Calculated properties

Crystal & System & Theory & Remark & Result \\
\hline
SiH2Cl2(ads) on (Ni,Si)-terminated NiSi(111) with CO(ads) already present at 8.6 nm⁻² & supercell area of 1.16 nm² & optB88-vdW//rev-vdW-DF2 & the same calculation in rev-vdW-DF2 missed its lab check on clean surfaces; the surface itself rearranges & adsorption energy E_ads (negative = bound) -0.54 eV; adsorption energy difference from the bare surface (positive if weaker) -0.05 eV \\
SiHCl3 adsorbed on Si-terminated CoSi2(111) precovered with 2.7 Me-amd per nm² & 1.49 nm² cell, Me-amd: N,N'-dimethylacetamidinate & r2SCAN+rVV10//rev-vdW-DF2 & the same calculation in rev-vdW-DF2 missed its lab check on clean surfaces; the layer has a lower arrangement that the search missed & adsorption energy E_ads (negative = bound) -0.45 eV \\
Cl* on Al/Ni-terminated NiAl(110) with 7.5 CH3* per nm² & supercell area of 0.94 nm² & rev-vdW-DF2 & this method missed its lab check on clean surfaces; the layer has a lower arrangement that the search missed & adsorption energy E_ads (negative = bound) -3.72 eV; adsorption energy difference from the bare surface (positive if weaker) -0.40 eV \\
TaBr5 adsorbate on the silicon-terminated (10-12) face of TaSi2 already covered by 11.8 additional silicon atoms per square nanometer & supercell area of 1.53 nm² & rev-vdW-DF2 & this method missed its lab check on clean surfaces & adsorption energy E_ads (negative = bound) -1.53 eV \\
dicobalt hexacarbonyl tert-butylacetylene adsorbed on bare hexagonal La2O3(0001) & coverage 0.83 per nm², intact & r2SCAN+rVV10 & not checked against measurements & adsorption energy (negative if bound) -1.71 eV \\
cyclo[CH2CH2CH2CH2CH2] adsorbed on Al/Cu-terminated θ-CuAl2(101) & - & rev-vdW-DF2 & this method missed its lab check & adsorption energy E_ads (negative = bound) -0.38 eV; ΔE_form (ref. CH4(g) and H2(g)) 3.08 eV \\
N2H4 adsorbed on Ge(100)-(2×1), with one OH and one H on each dimer, and every OH on the same side of the row & coverage 0.78 per nm², intact & RPBE-D3//r2SCAN+rVV10 & not checked against measurements & adsorption energy (negative if bound) -0.73 eV \\
Al(C2H5)3(ads) on (Al,Rh)-terminated RhAl(110) with PF3(ads) already present at 3.0 nm⁻² & supercell area of 1.01 nm² & rev-vdW-DF2 & this method missed its lab check on clean surfaces; a bond is so stretched that an adsorbate may be little more than its pieces; the layer rearranges into a higher form than its reference, and a lower one may exist; an adsorbed state may be short-lived; it may split as it lands & adsorption energy E_ads (negative = bound) -0.99 eV; adsorption energy difference from the bare surface (positive if weaker) 0.75 eV \\
Et2Zn on the bare (100) face of NiO & non-dissociative adsorption, θ = 0.73 nm⁻² & rev-vdW-DF2//r2SCAN+rVV10 & not checked against measurements; no Hubbard U & adsorption energy (negative if bound) -1.04 eV \\
Si(100)-(2×1) with one Cl on each dimer atom and adsorbed TaF5 & non-dissociative adsorption, θ = 0.85 nm⁻² & RPBE-D3//r2SCAN+rVV10 & not checked against measurements; counts from the monomer, though the vapour can be largely dimers; at best metastable, as a reacted form is lower in r2SCAN+rVV10 & adsorption energy (negative if bound) -0.04 eV \\
NO on the clean Ta-terminated (0001) surface of θ-TaN & non-dissociative adsorption, θ = 1.12 nm⁻² & r2SCAN+rVV10 & this method missed its lab check; the surface is metastable, as it has a lower form; at best metastable, as a reacted form is lower in r2SCAN+rVV10 & adsorption energy (negative if bound) -4.97 eV \\
SiH2I2 on Si-terminated C54 TiSi2(111) with 15.4 preadsorbed F atoms per nm² & supercell area of 1.36 nm² & RPBE//rev-vdW-DF2 & the same calculation in rev-vdW-DF2 missed its lab check on clean surfaces; the surface itself rearranges; the layer rearranges into a lower form than its reference; the layer has a lower arrangement that the search missed; may include a further rebuilding of the surface & adsorption energy E_ads (negative = bound) 0.23 eV \\